Simulation summary

Pr3Ag3Sb4 (I-43d) by r2SCAN+rVV10 -> incompressibility 75 GPa
MoAg2O5 (P-1, #2) by r2SCAN+U -> incompressibility 60 GPa
MoNb2Ag2O8F2 (Aem2, #39) by r2SCAN+rVV10 -> incompressibility 74 GPa
V3Ta3C (Fd-3m, #227) by r2SCAN -> incompressibility 230 GPa
Cd3Na14Sb4O20 (P1, #1) by r2SCAN -> incompressibility 83 GPa
Ni8Cu6Zn (P-3m1) by r2SCAN -> incompressibility 187 GPa
Ga2Y4N (I4/mmm, #139) by r2SCAN -> incompressibility 77 GPa
SnGe6Si (I-4) by r2SCAN+rVV10 -> incompressibility 72 GPa
NiAs-type chromium monoantimonide by r2SCAN+rVV10 -> incompressibility 80 GPa
dipotassium monosulfide (Amm2, #38) by r2SCAN+rVV10 -> incompressibility 23 GPa
Ni16Ge15Sb (Pm, #6) by r2SCAN -> incompressibility 142 GPa
ordered Zr0.5Ti0.5N (Fd-3m, #227) by r2SCAN -> incompressibility 271 GPa
MgCd3Te4 (R3m) by r2SCAN -> incompressibility 40 GPa
GaCa3LiAs2S2 (P2/m, #10) by r2SCAN -> incompressibility 57 GPa
Mo2Ti7C6Sb2 (C2/m, #12) by r2SCAN -> incompressibility 164 GPa
InAg6Mg (P4/mmm, #123) by r2SCAN -> incompressibility 92 GPa
ordered Ta4Se0.5S0.5 (P21/m, #11) by r2SCAN -> incompressibility 120 GPa
Os3Nd2CaSi9 (I4mm, #107) by r2SCAN -> incompressibility 123 GPa
RuTa3 (Immm, #71) by r2SCAN -> incompressibility 239 GPa
Hf2GeSb (P63/mmc, #194) by r2SCAN -> incompressibility 115 GPa
CsSi21As3 (Pm) by r2SCAN -> incompressibility 48 GPa
Hf3MnSe7 (Pnma, #62) by r2SCAN+rVV10 -> incompressibility 40 GPa
Au11AgCu10Pd2 (P-4m2, #115) by r2SCAN -> incompressibility 157 GPa
TiLi2N2 (I41/acd, #142) by r2SCAN -> incompressibility 90 GPa
TiSe5 (Cmcm, #63) by r2SCAN+rVV10 -> incompressibility 32 GPa
YK4Sb3Te8 (R-3m, #166) by r2SCAN+rVV10 -> incompressibility 33 GPa
CrMn7Co8S16 (P-4, #81) by r2SCAN -> incompressibility 65 GPa
Bi23GdSe30S6 (Cm, #8) by r2SCAN+rVV10 -> incompressibility 29 GPa
Cu3Zr8N8S6 (R-3m) by r2SCAN -> incompressibility 147 GPa
Zr2Si2SbTe (P4/nmm) by r2SCAN -> incompressibility 55 GPa
Hf5Pd3 (P4/mmm) by r2SCAN -> incompressibility 141 GPa
Co2MnN3 (Imm2) by r2SCAN -> incompressibility 164 GPa